Calculated properties

Within LDA, MgSn7O8 (space group I4mm, No. 107) (strained +1.8% in shear between [100] and [001]) (remark: doubtful: the gap is so narrow that the bands may be crossed or inverted) is found to have a calculated Eg^dir of 1.082 eV.